PdSb2 (space group Pa-3) by PBEsol + spin-orbit coupling → plasma energy ħω_p 2.8 eV, ⟨v_F²⟩^(1/2) 0.48 ×10⁶ m/s, Fermi-level density of states g(E_F) summed over spin 0.30 per eV per atom, electron-phonon coupling strength 0.29, transport EPC parameter 0.28, phonon energy at 50% of the integrated transport EPC strength λ_tr 12 meV
Sc3GeSe2 (space group Immm) by r2SCAN → ω_p (E ∥ a) 3.8 eV, Drude plasma frequency along b 4.2 eV, c-axis plasma frequency 3.8 eV
MoPd₂Au (space group P4/mmm) by PBEsol + spin-orbit coupling → ω_p (E ∥ a) 6.7 eV, c-axis plasma frequency 5.1 eV
Sr₂PdPt₂ (space group Immm) by r2SCAN → ω_p (E ∥ a) 3.8 eV, Drude plasma frequency along b 3.4 eV, c-axis plasma frequency 2.5 eV
CaNi2P2 (space group I4/mmm) by r2SCAN → plasma energy ħω_p 4.7 eV, ⟨v_F²⟩^(1/2) 0.54 ×10⁶ m/s, logarithmic average phonon frequency ω_log 22 meV, Allen–Dynes root-mean-square phonon frequency ω_2 27 meV, λ⟨ω²⟩ 200 meV², phonon energy at 50% of the integrated e-ph coupling strength λ 19 meV
ZrCuGe (space group Pnma) by r2SCAN → plasma energy ħω_p 3.1 eV, ⟨v_F²⟩^(1/2) 0.39 ×10⁶ m/s, Fermi-level density of states g(E_F) summed over spin 0.40 per eV per atom, electron-phonon coupling strength 0.28, transport EPC parameter 0.30, phonon energy at 50% of the integrated transport EPC strength λ_tr 18 meV
SrPd2Ge2 (space group I4/mmm) by r2SCAN → plasma energy ħω_p 5.5 eV, ⟨v_F²⟩^(1/2) 0.65 ×10⁶ m/s, logarithmic average phonon frequency ω_log 9.1 meV, Allen–Dynes root-mean-square phonon frequency ω_2 12 meV, λ⟨ω²⟩ 120 meV², phonon energy at 50% of the integrated e-ph coupling strength λ 8.2 meV
BaAu₅ (space group P6/mmm) by PBEsol + spin-orbit coupling → plasma energy ħω_p 4.4 eV, ⟨v_F²⟩^(1/2) 0.60 ×10⁶ m/s, Fermi-level density of states g(E_F) summed over spin 0.46 per eV per atom, electron-phonon coupling strength 0.47, transport EPC parameter 0.48, phonon energy at 50% of the integrated transport EPC strength λ_tr 6.7 meV
CoNiSi₄ (space group P4/mmm) by r2SCAN → plasma energy ħω_p 5.8 eV, ⟨v_F²⟩^(1/2) 0.98 ×10⁶ m/s, logarithmic average phonon frequency ω_log 29 meV, Allen–Dynes root-mean-square phonon frequency ω_2 36 meV, λ⟨ω²⟩ 290 meV², phonon energy at 50% of the integrated e-ph coupling strength λ 38 meV
HoNiGe₃ (space group Cmmm) by r2SCAN → plasma energy ħω_p 4.2 eV, ⟨v_F²⟩^(1/2) 0.71 ×10⁶ m/s, Fermi-level density of states g(E_F) summed over spin 0.24 per eV per atom, electron-phonon coupling strength 0.46, transport EPC parameter 0.45, phonon energy at 50% of the integrated transport EPC strength λ_tr 13 meV
Sm₃Rh₂ (space group R3̄) by r2SCAN → plasma energy ħω_p 1.9 eV, ⟨v_F²⟩^(1/2) 0.25 ×10⁶ m/s, Fermi-level density of states g(E_F) summed over spin 0.57 per eV per atom, electron-phonon coupling strength 0.53, transport EPC parameter 0.52, phonon energy at 50% of the integrated transport EPC strength λ_tr 7.9 meV
Ti₆Ni₇Ga₁₆ (space group Fm3̄m) by r2SCAN → plasma energy ħω_p 2.0 eV, ⟨v_F²⟩^(1/2) 0.25 ×10⁶ m/s, logarithmic average phonon frequency ω_log 12 meV, Allen–Dynes root-mean-square phonon frequency ω_2 15 meV, λ⟨ω²⟩ 78 meV², phonon energy at 50% of the integrated e-ph coupling strength λ 11 meV
YNiGa₂ (space group Cmcm) by r2SCAN → ω_p (E ∥ a) 4.9 eV, Drude plasma frequency along b 3.8 eV, c-axis plasma frequency 3.1 eV
Pt₅TlSi (space group P4/mmm) by PBEsol + spin-orbit coupling → ω_p (E ∥ a) 4.2 eV, c-axis plasma frequency 3.2 eV
Rh3Pb2Se2 (space group R-3m) by r2SCAN → ω_p (E ∥ a) 2.7 eV, c-axis plasma frequency 2.4 eV
Fe5B3 (space group I4/mcm) by PBEsol → majority-spin plasma energy 2.3 eV, majority-spin density of states at the Fermi level 0.28 per eV per atom, EPC constant λ (majority spin) 0.36, majority-spin transport electron-phonon coupling constant 0.38, plasma frequency of the minority-spin carriers 2.8 eV, N(E_F) for minority spin 0.58 per eV per atom
HfSiSe (space group P4/nmm) by r2SCAN → plasma energy ħω_p 3.5 eV, ⟨v_F²⟩^(1/2) 0.76 ×10⁶ m/s, Fermi-level density of states g(E_F) summed over spin 0.16 per eV per atom, electron-phonon coupling strength 0.18, transport EPC parameter 0.18, phonon energy at 50% of the integrated transport EPC strength λ_tr 21 meV
PrOs₂Si₂ (space group I4/mmm) by r2SCAN → plasma energy ħω_p 4.7 eV, ⟨v_F²⟩^(1/2) 0.56 ×10⁶ m/s, logarithmic average phonon frequency ω_log 18 meV, Allen–Dynes root-mean-square phonon frequency ω_2 25 meV, λ⟨ω²⟩ 180 meV², phonon energy at 50% of the integrated e-ph coupling strength λ 16 meV
TaGa₂Al (space group I4̄m2) by r2SCAN → plasma energy ħω_p 2.2 eV, ⟨v_F²⟩^(1/2) 0.41 ×10⁶ m/s, logarithmic average phonon frequency ω_log 20 meV, Allen–Dynes root-mean-square phonon frequency ω_2 25 meV, λ⟨ω²⟩ 75 meV², phonon energy at 50% of the integrated e-ph coupling strength λ 21 meV
Fe₃Al₂Si₄ (space group Cmcm) by r2SCAN → plasma energy ħω_p 3.2 eV, ⟨v_F²⟩^(1/2) 0.54 ×10⁶ m/s, Fermi-level density of states g(E_F) summed over spin 0.16 per eV per atom, electron-phonon coupling strength 0.18, transport EPC parameter 0.19, phonon energy at 50% of the integrated transport EPC strength λ_tr 25 meV
BaPt₂Ga₄ (space group Immm) by PBEsol + spin-orbit coupling → ω_p (E ∥ a) 6.0 eV, Drude plasma frequency along b 4.2 eV, c-axis plasma frequency 3.8 eV
HfCuSi2 (space group P4/nmm) by r2SCAN → plasma energy ħω_p 4.5 eV, ⟨v_F²⟩^(1/2) 0.60 ×10⁶ m/s, Fermi-level density of states g(E_F) summed over spin 0.33 per eV per atom, electron-phonon coupling strength 0.38, transport EPC parameter 0.38, phonon energy at 50% of the integrated transport EPC strength λ_tr 23 meV
Y₄PdGa₁₂ (space group Im3̄m) by r2SCAN → plasma energy ħω_p 3.6 eV, ⟨v_F²⟩^(1/2) 0.65 ×10⁶ m/s, logarithmic average phonon frequency ω_log 15 meV, Allen–Dynes root-mean-square phonon frequency ω_2 17 meV, λ⟨ω²⟩ 89 meV², phonon energy at 50% of the integrated e-ph coupling strength λ 16 meV
HfB₁₂ (space group Fm3̄m) by r2SCAN → plasma energy ħω_p 6.7 eV, ⟨v_F²⟩^(1/2) 1.21 ×10⁶ m/s, Fermi-level density of states g(E_F) summed over spin 0.09 per eV per atom, electron-phonon coupling strength 0.99, transport EPC parameter 1.23, phonon energy at 50% of the integrated transport EPC strength λ_tr 6.7 meV